{"compound": "freestanding nanosheet of polar Pmn2_1-phase HfO2 with (110) faces and 5 cation layers", "system": "Miller indices referred to a 3.4 × 5.1 × 3.8 Å cell, NH substituted for O, 2 per 47 Å² surface cell on each side", "method": "r2SCAN+rVV10", "remark": "not checked against measurements", "cation Bader charge averaged over cation layer 1 on both sides (layer 1 = outermost) [e]": 2.58, "cation Bader charge averaged over cation layer 2 on both sides (layer 1 = outermost) [e]": 2.65, "cation Bader charge averaged over cation layer 3 on both sides (layer 1 = outermost) [e]": 2.66}